DFT results

DFT-PBEsol run on cubic InAuLaSr in F-43m, neutral lanthanum on the indium site (La(In)), 32-atom simulation cell, with respect to the elemental phases finished: formation energy E_f = 1.99 eV
DFT-r2SCAN run on Ti2NbMo3 in Amm2, (010) surface, 6.5 Å film finished: surface energy = 2.62 J/m²